Ag2HgSnSe4 (space group I-42m, tetragonal) was studied in r2SCAN+rVV10, where its calculated band gap equals 0.00 eV.
Within r2SCANh, cubic π-tin monosulfide (non-spin-polarized) is found to have a calculated band gap of 2.02 eV. Measurements on SnS (cubic, P213) find an optical gap of 1.74 eV (film, chemical bath deposited, lowest bath temperature).
Within HSE06, Be2GeS4 (space group I-42m, tetragonal) is found to have a calculated band gap of 3.13 eV.
Within r2SCANh, HgTi2O5 (space group P-1, triclinic) is found to have a calculated band gap of 3.91 eV.
CuSi2BP4 (space group I-42m, tetragonal) was studied in HSE06+D3, where its calculated band gap equals 1.47 eV.
Y2Au6Si3 (space group P-62m, hexagonal) was studied in r2SCAN, where its calculated band gap equals 0.00 eV.
Y6MgC3S4 (space group R-3m) was studied in HSE06, where its calculated band gap equals 0.68 eV.
K2Pd (space group I4/mmm, tetragonal) was studied in r2SCAN, where its calculated band gap equals 0.00 eV.
Within HSE06, AgPbF3 (space group Pnma, orthorhombic) is found to have a calculated band gap of 3.73 eV.
GaTeBr (space group Pmn21, orthorhombic) was studied in HSE06+D3, where its calculated band gap equals 2.85 eV.
ThCuPSe (space group P3m1, trigonal) was studied in HSE06 with spin-orbit coupling, where its calculated band gap equals 1.63 eV.
lutetium oxyhydride (LuHO) (space group F-43m, cubic) was studied in DD-r2SCANH with spin-orbit coupling, where its calculated band gap equals 5.82 eV.
TlBa2TaO6 (space group Fm-3m, cubic) was studied in HSE06, where its calculated band gap equals 4.05 eV.
Within r2SCAN, Sr2Ge3O8 (space group P-3) is found to have a calculated band gap of 3.96 eV.
Within GW (G0W0@r2SCAN), CsLiBe2I6 (space group P1, triclinic) is found to have a calculated band gap of 6.22 eV.
Within HSE06, Pb7Bi4Te11Se2 (space group P-3m1, trigonal) (remark: without spin-orbit coupling) is found to have a calculated band gap of 0.70 eV.